| crystal | symmetry | case | functional | remark | gallium-69 contact hyperfine constant [MHz] | axial hyperfine coupling constant b of ⁶⁹Ga (with A∥ = a + 2b) [MHz] |
|---|---|---|---|---|---|---|
| gallium mononitride | - | V_{Ga} center, charge -1, spin 1, about Cs symmetry, nucleus: Ga with 4 N at 1.92 to 1.95 Å, 1.92 Å from the atom with the most spin, mean of 4 alike | DD-PBE0 on HSE06 geometries | the isotropic part lacks core polarization | -48.4 | 0.42 |
| monoclinic gallium sesquioxide | - | Zn_{Ga} center, charge +1, spin 1, on the Ga site with 4 O at a mean 1.84 Å, about Cs symmetry, nucleus: Ga with 4 O at 1.81 to 1.91 Å, 1.91 Å from the atom with the most spin, mean of 2 alike | DD-PBE0 on HSE06 geometries | the isotropic part lacks core polarization | -31.9 | 0.43 |
| indium gallium zinc oxide | #10 | (W_{In}–V_{Zn}) defect complex, Ga and Zn ordered in rows, charge +2, spin 1/2, on the In site with 6 O at a mean 2.19 Å, about C1 symmetry, nucleus: Ga with 5 O at 1.87 to 2.18 Å, 1.87 Å from the atom with the most spin | r2SCAN on HSE06 geometries | not fully relaxed; the isotropic part lacks core polarization; in a test radical the isotropic part was over 25% off the all-electron value | -102 | -0.97 |